{"formula": "ZrP2O7", "sg": "P21/c", "xc": "r2SCAN meta-GGA", "minimum P–O interatomic distance [Å]": 1.51, "minimum Zr–O interatomic distance [Å]": 2.06}
{"formula": "GaFe4Mn", "sg": "P-1", "xc": "r2SCAN meta-GGA", "closest Fe–Fe contact distance [Å]": 2.40, "minimum Fe–Ga interatomic distance [Å]": 2.50, "minimum Mn–Fe interatomic distance [Å]": 2.53}
{"formula": "Mn4YLaSi4", "sg": "P4/mmm", "xc": "r2SCAN meta-GGA", "closest Si–Si contact distance [Å]": 2.39, "minimum Mn–Si interatomic distance [Å]": 2.46, "minimum Y–Si interatomic distance [Å]": 3.13, "minimum La–Si interatomic distance [Å]": 3.16}
{"formula": "Al3Au5Sr", "sg": "Cmcm", "xc": "r2SCAN meta-GGA", "minimum Au–Al interatomic distance [Å]": 2.47, "minimum Sr–Au interatomic distance [Å]": 3.48}
{"formula": "Y2CaTe3", "sg": "P-3m1", "xc": "r²SCAN+rVV10", "minimum Y–Te interatomic distance [Å]": 3.03, "minimum Ca–Te interatomic distance [Å]": 3.14}
{"formula": "RbCaCdCl5", "sg": "C2/c", "xc": "r²SCAN+rVV10", "minimum Cd–Cl interatomic distance [Å]": 2.46, "minimum Ca–Cl interatomic distance [Å]": 2.63, "minimum Rb–Cl interatomic distance [Å]": 3.20}
{"formula": "Pa2YO6", "sg": "Immm", "xc": "r2SCAN meta-GGA", "minimum Pa–O interatomic distance [Å]": 2.29, "minimum Y–O interatomic distance [Å]": 2.37}
{"formula": "PuO(CO3)", "sg": "P63/mmc", "xc": "r²SCAN+U", "minimum C–O interatomic distance [Å]": 1.28, "minimum Pu–O interatomic distance [Å]": 2.07}